Simulation summary

At the PBEsol level, the band of the antisymmetric C-H stretch of CH3 bonded to Al (8 modes per cell) at the reacting site after the step O-SiMe3* + Al2Me6 → O-Al2Me5* + SiMe4 (earlier: SiMe3(NMe2) binds at O-H and loses NMe2 as HNMe2) on α-cristobalite SiO2(101) with 4.9 single silanols per nm² (1.6 nm² cell) (remark: not checked against measurements; the product may have lower forms; rough, from few k-points) shows an IR intensity per cell summed over both in-plane directions of 78 km/mol.